compound	space group	system	functional	remark	surface energy [J m-2]
MgS4ScY	Imma	(211) facet	r²SCAN	-	0.77
CS2	Cmce	(012) surface	r2SCAN+rVV10	-	0.12
Sc3Os3Ge2B	Pnma	(001) surface	r²SCAN	-	1.86
PdPt4S5	P42/m	(312) facet	r²SCAN	-	1.07
Cs2Li2O4Ti	P-1	(001) facet	r²SCAN	-	0.37
AlOs4Si3	P4/mmm	(104) facet	PBEsol	-	2.29
SbTa7	F4132	(311) facet	r²SCAN	-	2.37
Ba3PbSe4	Pm-3m	(100) surface	r2SCAN+rVV10	-	0.38
GaGeLaO5	Pbam	(021) facet	r²SCAN	-	1.00
MgNi2O4	Fd-3m	(311) surface	r²SCAN	-	1.28
B2GeMo4Tc	I4/mcm	(112) facet	r²SCAN	-	2.62
IrBO3	P6322	(0001) surface	r²SCAN	may be polar	3.02
AlFS	I-4m2	(114) facet	r²SCAN	-	0.57
NbPtGe	Pnma	(210) surface	r²SCAN	-	1.46
ZnGa2SnN4	I-42m	(112) surface	r²SCAN	may be polar	2.30
AgAuMgSiTe4	I-4	(110) facet	r2SCAN+rVV10	-	0.44